DFT results

Ti4Y2Si3N3 (C2/c, monoclinic); DFT-r2SCAN; formation energy -1.3 eV per atom
Mo2GaB (P63/mmc); DFT-r2SCAN; mean Bader basin volume (Mo) 14.4 Å³; mean Bader basin volume (Ga) 16.0 Å³; mean Bader basin volume (B) 9.2 Å³
BaNb2O3(AsO4)2 (R-3m); DFT-HSE06; theoretical least direct gap 3.64 eV; theoretical band gap with spin-orbit coupling 3.61 eV
PdCs2H4F10 (P21/c, monoclinic); DFT-HSE06; theoretical band gap 4.4 eV
Cs4YNp3S8 (R-3m); r2SCAN+rVV10; electrons per atom (filled shells, S 3p) 4.8; band centre from the valence band top (filled shells, S 3p) -3.25 eV
silver indium tin selenide AgInSnSe4 (Imma, orthorhombic); r2SCAN+rVV10 shifted to the HSE06 gap; theoretical onset above band gap 0.27 eV; onset of direct absorption at 10 per μm 2.00 eV; direct absorption at 589 nm 12 per μm; efficiency of an ideal solar cell 0.5 μm thick by direct absorption 16.5 %
La2MgCoTe (P4/mmm); r2SCAN+rVV10; wavelength (dip in reflectance) 580 nm; reflectance (dip in reflectance) 35 %
intermetallic ZrAgAuZn (F-43m, cubic); DFT-r2SCAN; nearest neighbours (Ag–Zn) 2.84 Å; nearest neighbours (Zr–Ag) 2.84 Å; nearest neighbours (Zr–Au) 2.84 Å
molybdenum iron boride Mo2FeB2 (P4/mbm, tetragonal); DFT-r2SCAN; electrons per atom (filled shells, Mo 4d) 5.2; band centre from the Fermi level (filled shells, Mo 4d) -3.69 eV; electrons per atom (filled shells, Fe 3d) 6.6; band centre from the Fermi level (filled shells, Fe 3d) -3.29 eV; electrons per atom (filled shells, B 2p) 2.5; band centre from the Fermi level (filled shells, B 2p) -4.85 eV
HgGa4Sb4Te (R3m); r2SCAN+rVV10 shifted to the HSE06 gap; theoretical onset above band gap 0.13 eV; onset of direct absorption at 10 per μm 1.83 eV; direct absorption at 589 nm 28 per μm; efficiency of an ideal solar cell 0.5 μm thick by direct absorption 16.3 %
Mg4GaSn3 (Pmm2); DFT-r2SCAN; field gradient Vzz (Ga) -1.92 ×10²¹ V/m²; field gradient's asymmetry (Ga) 0.90; quadrupole coupling size (Ga) 7.96 MHz; highest NQR line (Ga) 4.49 MHz
calcium copper germanide Ca2Cu3Ge2 (C2/m, monoclinic); DFT-r2SCAN; states at the Fermi level per eV per atom of its element (Ca 3d) 0.27; states at the Fermi level per eV per atom of its element (Cu 3d) 0.10; states at the Fermi level per eV per atom of its element (Ge 4s) 0.039; states at the Fermi level per eV per atom of its element (Ge 4p) 0.38
intermetallic Ca2ZnSn3 (P63/mmc, hexagonal), 119Sn Mössbauer spectrum; DFT-r2SCAN; mean isomer shift against CaSnO3 or SnO2 1.99 mm/s
intermetallic Sr2PtGa7 (P-4m2, tetragonal); DFT-r2SCAN; states at Fermi level with spin-orbit coupling 0.34 per eV per atom
intermetallic PaIrAl (P-62m, hexagonal); DFT-r2SCAN; permittivity at 633 nm (ε1) 7.6; permittivity at 633 nm (ε2) 23
scandium cobalt ruthenium phosphide ScCoRuP2 (I-4m2, tetragonal); DFT-r2SCAN; mean Bader basin volume (Sc) 10.6 Å³; mean Bader basin volume (Co) 11.3 Å³; mean Bader basin volume (Ru) 15.6 Å³; mean Bader basin volume (P) 15.2 Å³
InP5 (Pmc21); r2SCAN+rVV10; energy above hull 103 meV/atom; cohesive energy 3.41 eV/atom; density 3.51 g/cm³
intermetallic La5AgAl4 (P4/mmm, tetragonal); DFT-r2SCAN; electrons per atom (filled shells, Al 3p) 1.9; band centre from the Fermi level (filled shells, Al 3p) -1.49 eV
intermetallic Ti2Pd2GaBi (I-42d, tetragonal); r2SCAN shifted to the HSE06 gap; theoretical onset above band gap 0.40 eV; onset of direct absorption at 10 per μm 1.38 eV; direct absorption at 589 nm 72 per μm; efficiency of an ideal solar cell 0.5 μm thick by direct absorption 16.6 %
Ir5Sc2B2P (P4/mbm, tetragonal); DFT-r2SCAN; permittivity at 633 nm (ε1) 14; permittivity at 633 nm (ε2) 19
intermetallic Y2Co3Ga4 (Fmmm, orthorhombic); DFT-r2SCAN; net magnetic moment 0.1 μB per atom
Ni2IrZn (Cmmm); DFT-r2SCAN; net magnetic moment 0.0 μB per atom
vanadium gallium carbide V4Ga2C (Fd-3m, cubic); DFT-r2SCAN; mean Bader charge (V) 0.91 e; mean Bader charge (Ga) -0.90 e; mean Bader charge (C) -1.83 e
barium silver rhodium fluoride BaAgRhF6 (P312, trigonal); r2SCAN with spin–orbit coupling; valence spin splitting 36 meV; conduction spin splitting 22 meV
intermetallic BaScIn2 (P4/mmm, tetragonal); DFT-r2SCAN; colour CIELAB (L*) 80; colour CIELAB (a*) -2; colour CIELAB (b*) 8; colour CIELAB (C*) 8
C4H6CuN6Na2O4 (P2/c, monoclinic); r2SCAN+rVV10; shear modulus 13.6 GPa; Young's modulus 34.4 GPa; Poisson ratio 0.26; density 2.12 g/cm³; hydrostatic bulk modulus 23.3 GPa; universal anisotropy index 0.67
ScMgPdZn (F-43m); DFT-r2SCAN; colour CIELAB (L*) 73; colour CIELAB (a*) 7; colour CIELAB (b*) 9; colour CIELAB (C*) 12
LaZr2Rh2 (I4/mmm); DFT-r2SCAN; absorption of a small sphere in water (400 to 700 nm) 14 μm²/μm³; absorption of a small sphere in water (700 to 1350 nm) 5.7 μm²/μm³
MgGaAlS4 (I-4); DFT-r2SCAN; bulk over shear modulus 1.84; longitudinal sound speed 5.37 km/s; transverse sound speed 3.01 km/s; mean sound speed 3.35 km/s; Debye temperature 355 K; minimum lattice thermal conductivity 0.80 W/(m K)
potassium bismuth zirconium sulfide K3Bi3ZrS8 (R-3m, rhombohedral); r2SCAN+rVV10; electron mass (in the ab plane) 0.31 m_e; electron mass (along c) 6.8 m_e
europium iridium aluminum silicide EuIrAl4Si2 (P4/mmm, tetragonal); DFT-r2SCAN; field gradient Vzz (Eu) 6.23 ×10²¹ V/m²; field gradient's asymmetry (Eu) 0.00; quadrupole coupling size (Eu) 136 MHz; highest NQR line (Eu) 40.8 MHz; field gradient Vzz (Al) 2.94 ×10²¹ V/m²; field gradient's asymmetry (Al) 0.87
yttrium americium tantalum oxide YAm2TaO6 (P21/c, monoclinic); DFT-r2SCAN; distance to the next valence band of its spin 0.00 eV